| Crystal | Symmetry | System | Theory | Remark | Result | measured |
|---|---|---|---|---|---|---|
| SrRhCu | #74 | - | PBEsol+DMFT at 600 K with a fixed double counting, paramagnetic | - | charge gap of the paramagnetic DMFT solution 0.0 eV; ratio of the DMFT effective mass to the band mass 1.13; γ per formula unit (DMFT) 5.5 mJ/(mol K²); largest unscreened (instantaneous) local moment along one axis within DMFT 1.04 μ_B; largest long-lived local moment of the paramagnet along a single axis from dynamical mean-field theory 0.09 μ_B | - |
| NbMnP | #62 | double counting: fixed, bands: pbesol, kelvin: 600 | PBEsol+DMFT at 600 K with a fixed double counting, paramagnetic | - | charge gap of the paramagnetic DMFT solution 0.0 eV; ratio of the DMFT effective mass to the band mass 1.80; γ per formula unit (DMFT) 19.8 mJ/(mol K²); largest long-lived local moment of the paramagnet along a single axis from dynamical mean-field theory 0.90 μ_B; largest unscreened (instantaneous) local moment along one axis within DMFT 2.08 μ_B | - |
| Zr2WMn2Fe | Cmcm | double counting: fixed, bands: r2scan, kelvin: 600 | r²SCAN+DMFT at 600 K with a fixed double counting, paramagnetic | - | charge gap of the paramagnetic DMFT solution 0.0 eV; largest long-lived local moment of the paramagnet along a single axis from dynamical mean-field theory 1.20 μ_B; largest unscreened (instantaneous) local moment along one axis within DMFT 2.36 μ_B | - |
| O1-CoO2 | P-3m1 | u: 10.0, double counting: following, kelvin: 600 | PBEsol+DMFT at 600 K with U = 10 eV, paramagnetic | - | charge gap of the paramagnetic DMFT solution 0.0 eV; ratio of the DMFT effective mass to the band mass 2.10; γ per formula unit (DMFT) 20.6 mJ/(mol K²); largest long-lived local moment of the paramagnet along a single axis from dynamical mean-field theory 0.70 μ_B; largest unscreened (instantaneous) local moment along one axis within DMFT 1.59 μ_B | - |
| Nb3Mn2C | P4132 | double counting: fixed, bands: r2scan, kelvin: 600 | r²SCAN+DMFT at 600 K with a fixed double counting, paramagnetic | - | charge gap of the paramagnetic DMFT solution 0.0 eV; long-time local moment from DMFT 2.15 μ_B; instantaneous on-site magnetic moment m_inst (DMFT) 2.89 μ_B | - |
| Ti3Mn2H2 | #139 | double counting: fixed, bands: r2scan, kelvin: 600 | r²SCAN+DMFT at 600 K with a fixed double counting, paramagnetic | - | charge gap of the paramagnetic DMFT solution 0.0 eV; ratio of the DMFT effective mass to the band mass 1.26; γ per formula unit (DMFT) 15.6 mJ/(mol K²); largest long-lived local moment of the paramagnet along a single axis from dynamical mean-field theory 0.29 μ_B; largest unscreened (instantaneous) local moment along one axis within DMFT 1.81 μ_B | - |
| Zr3Ti2Fe2Pd4Sn5 | P42/nmc | double counting: fixed, bands: r2scan, kelvin: 600 | r²SCAN+DMFT at 600 K with a fixed double counting, paramagnetic | - | charge gap of the paramagnetic DMFT solution 0.0 eV; largest long-lived local moment of the paramagnet along a single axis from dynamical mean-field theory 0.73 μ_B; largest unscreened (instantaneous) local moment along one axis within DMFT 1.84 μ_B | - |
| K4MgTi3S8 | #166 | double counting: fixed, bands: r2scan, kelvin: 600 | r²SCAN+DMFT at 600 K with a fixed double counting, paramagnetic | - | charge gap of the paramagnetic DMFT solution 0.0 eV; largest long-lived local moment of the paramagnet along a single axis from dynamical mean-field theory 0.39 μ_B; largest unscreened (instantaneous) local moment along one axis within DMFT 1.45 μ_B | - |
| Zr2FeN | #11 | double counting: fixed, bands: pbesol, kelvin: 600 | PBEsol+DMFT at 600 K with a fixed double counting, paramagnetic | - | charge gap of the paramagnetic DMFT solution 0.0 eV; ratio of the DMFT effective mass to the band mass 3.05; γ per formula unit (DMFT) 33.8 mJ/(mol K²); largest long-lived local moment of the paramagnet along a single axis from dynamical mean-field theory 1.55 μ_B; largest unscreened (instantaneous) local moment along one axis within DMFT 2.26 μ_B | - |
| FeCu | #123 | double counting: fixed, kelvin: 600 | r²SCAN+DMFT at 600 K with a fixed double counting, paramagnetic | - | charge gap of the paramagnetic DMFT solution 0.0 eV; largest long-lived local moment of the paramagnet along a single axis from dynamical mean-field theory 2.07 μ_B; largest unscreened (instantaneous) local moment along one axis within DMFT 2.47 μ_B | - |
| Sc3ZrCo3Pd4Sn4 | R3m | double counting: fixed, bands: r2scan, kelvin: 600 | r²SCAN+DMFT at 600 K with a fixed double counting, paramagnetic | - | charge gap of the paramagnetic DMFT solution 0.0 eV; largest long-lived local moment of the paramagnet along a single axis from dynamical mean-field theory 0.92 μ_B; largest unscreened (instantaneous) local moment along one axis within DMFT 1.52 μ_B | - |
| ScMn4C3 | P4/mmm | double counting: fixed, bands: pbesol, kelvin: 600 | PBEsol+DMFT at 600 K with a fixed double counting, paramagnetic | - | charge gap of the paramagnetic DMFT solution 0.0 eV; ratio of the DMFT effective mass to the band mass 2.30; γ per formula unit (DMFT) 59.6 mJ/(mol K²); largest long-lived local moment of the paramagnet along a single axis from dynamical mean-field theory 1.00 μ_B; largest unscreened (instantaneous) local moment along one axis within DMFT 2.14 μ_B | - |
| TiTe | P63/mmc | j: 0.28, double counting: fixed, bands: r2scan, kelvin: 600 | r²SCAN+DMFT at 600 K with J = 0.28 eV and a fixed double counting, paramagnetic | - | charge gap of the paramagnetic DMFT solution 0.0 eV; largest long-lived local moment of the paramagnet along a single axis from dynamical mean-field theory 0.48 μ_B; largest unscreened (instantaneous) local moment along one axis within DMFT 1.62 μ_B | - |
| NaMnAs | #129 | double counting: following, kelvin: 600 | PBEsol+DMFT at 600 K, paramagnetic | - | charge gap of the paramagnetic DMFT solution 0.9 eV; largest long-lived local moment of the paramagnet along a single axis from dynamical mean-field theory 4.60 μ_B; largest unscreened (instantaneous) local moment along one axis within DMFT 4.60 μ_B | - |
| Co3Ge | #194 | double counting: fixed, bands: pbesol, kelvin: 600 | PBEsol+DMFT at 600 K with a fixed double counting, paramagnetic | - | charge gap of the paramagnetic DMFT solution 0.0 eV; ratio of the DMFT effective mass to the band mass 1.86; γ per formula unit (DMFT) 29.0 mJ/(mol K²); largest long-lived local moment of the paramagnet along a single axis from dynamical mean-field theory 0.51 μ_B; largest unscreened (instantaneous) local moment along one axis within DMFT 1.50 μ_B | - |
| Co3Si | #194 | double counting: fixed, bands: pbesol, kelvin: 600 | PBEsol+DMFT at 600 K with a fixed double counting, paramagnetic | - | charge gap of the paramagnetic DMFT solution 0.0 eV; ratio of the DMFT effective mass to the band mass 1.65; γ per formula unit (DMFT) 23.6 mJ/(mol K²); largest long-lived local moment of the paramagnet along a single axis from dynamical mean-field theory 0.36 μ_B; largest unscreened (instantaneous) local moment along one axis within DMFT 1.46 μ_B | Co3Si (phase not stated): band gap 0 eV (metallic, no gap) |
| CrRu3Si3 | #62 | double counting: fixed, bands: pbesol, kelvin: 600 | PBEsol+DMFT at 600 K with a fixed double counting, paramagnetic | - | charge gap of the paramagnetic DMFT solution 0.0 eV; long-time local moment from DMFT 2.38 μ_B; instantaneous on-site magnetic moment m_inst (DMFT) 2.91 μ_B | - |
| C15 TiCo2 | Fd-3m | - | PBEsol+DMFT at 600 K with a fixed double counting, paramagnetic | - | charge gap of the paramagnetic DMFT solution 0.0 eV; ratio of the DMFT effective mass to the band mass 1.42; γ per formula unit (DMFT) 16.6 mJ/(mol K²); largest unscreened (instantaneous) local moment along one axis within DMFT 1.64 μ_B; largest long-lived local moment of the paramagnet along a single axis from dynamical mean-field theory 0.27 μ_B | - |
| Sr2FeGaAsO3 | P4/nmm | double counting: following, bands: r2scan, kelvin: 600 | r²SCAN+DMFT at 600 K, paramagnetic | - | charge gap of the paramagnetic DMFT solution 0.0 eV; largest long-lived local moment of the paramagnet along a single axis from dynamical mean-field theory 0.53 μ_B; largest unscreened (instantaneous) local moment along one axis within DMFT 1.90 μ_B | - |
| LiMn2O3 | #2 | double counting: fixed, bands: pbesol, kelvin: 600 | PBEsol+DMFT at 600 K with a fixed double counting, paramagnetic | - | charge gap of the paramagnetic DMFT solution 0.9 eV; largest long-lived local moment of the paramagnet along a single axis from dynamical mean-field theory 4.70 μ_B; largest unscreened (instantaneous) local moment along one axis within DMFT 4.73 μ_B | - |
| CrRu4Ga2Al | #139 | double counting: fixed, kelvin: 600 | PBEsol+DMFT at 600 K with a fixed double counting, paramagnetic | - | charge gap of the paramagnetic DMFT solution 0.0 eV; ratio of the DMFT effective mass to the band mass 1.80; γ per formula unit (DMFT) 42.0 mJ/(mol K²); long-time local moment from DMFT 1.60 μ_B; instantaneous on-site magnetic moment m_inst (DMFT) 2.42 μ_B | - |
| FeGeSi | #129 | double counting: fixed, bands: pbesol, kelvin: 600 | PBEsol+DMFT at 600 K with a fixed double counting, paramagnetic | - | charge gap of the paramagnetic DMFT solution 0.0 eV; ratio of the DMFT effective mass to the band mass 1.55; γ per formula unit (DMFT) 3.6 mJ/(mol K²); largest long-lived local moment of the paramagnet along a single axis from dynamical mean-field theory 0.32 μ_B; largest unscreened (instantaneous) local moment along one axis within DMFT 1.66 μ_B | - |
| LiCo4Mn5Si10N20 | #82 | double counting: following, kelvin: 600 | r²SCAN+DMFT at 600 K, paramagnetic | - | charge gap of the paramagnetic DMFT solution 0.0 eV; largest long-lived local moment of the paramagnet along a single axis from dynamical mean-field theory 4.55 μ_B; largest unscreened (instantaneous) local moment along one axis within DMFT 4.60 μ_B | - |
| CrMn3Al2B4 | #25 | double counting: fixed, bands: pbesol, kelvin: 600 | PBEsol+DMFT at 600 K with a fixed double counting, paramagnetic | - | charge gap of the paramagnetic DMFT solution 0.0 eV; ratio of the DMFT effective mass to the band mass 1.89; γ per formula unit (DMFT) 40.9 mJ/(mol K²); largest long-lived local moment of the paramagnet along a single axis from dynamical mean-field theory 0.80 μ_B; largest unscreened (instantaneous) local moment along one axis within DMFT 2.04 μ_B | - |
| ZrFeP | #189 | double counting: fixed, bands: pbesol, kelvin: 600 | PBEsol+DMFT at 600 K with a fixed double counting, paramagnetic | - | charge gap of the paramagnetic DMFT solution 0.0 eV; ratio of the DMFT effective mass to the band mass 3.02; γ per formula unit (DMFT) 41.3 mJ/(mol K²); largest long-lived local moment of the paramagnet along a single axis from dynamical mean-field theory 1.16 μ_B; largest unscreened (instantaneous) local moment along one axis within DMFT 1.99 μ_B | - |
| Cu3NiAl4Se8 | #81 | double counting: fixed, bands: pbesol, kelvin: 600 | PBEsol+DMFT at 600 K with a fixed double counting, paramagnetic | - | charge gap of the paramagnetic DMFT solution 1.5 eV; largest long-lived local moment of the paramagnet along a single axis from dynamical mean-field theory 0.94 μ_B; largest unscreened (instantaneous) local moment along one axis within DMFT 1.03 μ_B | - |
| Mg9Nb7O24 | #146 | double counting: fixed, bands: r2scan, kelvin: 600 | r²SCAN+DMFT at 600 K with a fixed double counting, paramagnetic | - | charge gap of the paramagnetic DMFT solution 0.0 eV; largest long-lived local moment of the paramagnet along a single axis from dynamical mean-field theory 0.56 μ_B; largest unscreened (instantaneous) local moment along one axis within DMFT 1.50 μ_B | - |
| Hf2Nb2Mn6GaAl | P-3m1 | - | r²SCAN+DMFT at 600 K with a fixed double counting, paramagnetic | - | charge gap of the paramagnetic DMFT solution 0.0 eV; largest unscreened (instantaneous) local moment along one axis within DMFT 2.25 μ_B | - |
| Sr8Mo8O23 | I4/mmm | double counting: following, bands: r2scan, kelvin: 600 | r²SCAN+DMFT at 600 K, paramagnetic | - | charge gap of the paramagnetic DMFT solution 0.0 eV; largest long-lived local moment of the paramagnet along a single axis from dynamical mean-field theory 0.93 μ_B; largest unscreened (instantaneous) local moment along one axis within DMFT 1.95 μ_B | - |
| NiPdCu | I4mm | double counting: fixed, bands: r2scan, kelvin: 600 | r²SCAN+DMFT at 600 K with a fixed double counting, paramagnetic | - | charge gap of the paramagnetic DMFT solution 0.0 eV | - |
| ErCoGe | P63mc | - | PBEsol+DMFT at 600 K with a fixed double counting, paramagnetic | 4f levels left out; 4f moments left out | charge gap of the paramagnetic DMFT solution 0.0 eV; ratio of the DMFT effective mass to the band mass 1.60; γ per formula unit (DMFT) 12.4 mJ/(mol K²); largest unscreened (instantaneous) local moment along one axis within DMFT 1.53 μ_B; largest long-lived local moment of the paramagnet along a single axis from dynamical mean-field theory 0.60 μ_B | - |
| TcFe2B | #82 | double counting: fixed, bands: pbesol, kelvin: 600 | PBEsol+DMFT at 600 K with a fixed double counting, paramagnetic | - | charge gap of the paramagnetic DMFT solution 0.0 eV; ratio of the DMFT effective mass to the band mass 2.22; γ per formula unit (DMFT) 33.4 mJ/(mol K²); largest long-lived local moment of the paramagnet along a single axis from dynamical mean-field theory 1.10 μ_B; largest unscreened (instantaneous) local moment along one axis within DMFT 2.08 μ_B | - |